First-principles data

Formula	Symmetry	System	Theory	Remark	Vacuum work function [eV]	expt.
NiCoHfSi2 (010)	C2/m	film 5.5 angstroms in thickness	r2SCAN+rVV10	-	4.71	-
hexagonal WSi2	P6222	(11-20) surface, 7.6 Å film	optB88-vdW	-	4.82	WSi2 (I4/mmm): work function = 4.62 eV
SnCuO2	P4mm	2D form, 2 layers thick	PBE+D3(BJ)	doubtful	5.15	-
Hf3Ge2 (100)	P4/mbm	film 14.2 angstroms in thickness	GGA-PBE	-	3.87	-
Ti2ZrO (100)	Cmmm	film 4.7 angstroms in thickness	r²SCAN	-	3.82	-
SnRh2Ir (100)	I4/mmm	film 7.9 angstroms in thickness	GGA-PBEsol	-	4.95	-
CdSe	-	(110)-oriented slab, thickness of about 8 Å, with substitution of the outermost Se by Te	PBE+SOC	-	4.48	-
RhCuAl4	I422	(100) surface, 12.0 Å film	GGA-PBEsol	-	4.32	-
SnInAg (11-20)	P3m1	film 8.5 angstroms in thickness	PBE+SOC	-	4.08	-
Sb	-	(0001)-oriented slab, thickness of about 15 Å, with substitution of the outermost Sb by Bi	GGA-PBEsol	-	3.83	-
FeNi (100)	C2/m	film 8.1 angstroms in thickness	GGA-PBEsol	-	5.02	-
VTaN (100)	P4/nmm	film 7.7 angstroms in thickness	GGA-PBE	-	3.83	-
CaSi2	-	(11-20)-oriented slab, ~12 Å thick	GGA-PBEsol	-	3.99	-
cubic Ti2C (001)	-	film 8.5 angstroms in thickness	GGA-PBEsol	-	3.86	-
CrB-type CaSi (100)	-	film 13.5 angstroms in thickness	GGA-PBEsol	-	3.52	-
Ru2WZr3Si3 (010)	Amm2	film 5.9 angstroms in thickness	GGA-PBEsol	-	4.01	-